DFT (r2SCAN) gives an O atom (bonded to 1 Ga and 2 Zn; 2.84 Å from the defect) at interstitial H (charge -1; as H on metal; nearest metals Ga at 1.6 Å, In at 2.1 Å, In at 2.7 Å, Zn at 3.3 Å and In at 3.4 Å) in InGaZnO4 (amorphous) (remark: not checked against measurements; a learned potential made the glass; usually not the lowest form at this charge; without the cell's charged background, about 0.2 eV higher per unit of positive charge; with the core hole its sign may differ) an initial-state O 1s core-level shift (CLS) from the mean O binding energy in the defect-free film of -0.38 eV and an initial-state O 1s core-level shift (CLS) from the same atom's binding energy in the pristine structure of 0.09 eV.